Calculated properties

Within GGA-PBEsol, ordered Cd0.25Zn0.75O in Cm, monoclinic (biaxially strained by +1.2% in the (001) plane) is found to have a total energy per atom referenced to zero strain of 1.185 meV atom⁻¹ and an average of the two in-plane principal stresses (tension taken as positive) of 1.622 GPa.
Pb3S2Se in P-3m1, trigonal (under uniaxial strain of -0.75% in the [0001] direction) was studied in GGA-PBEsol, where its mean atomic volume equals 26.5 Å3/atom.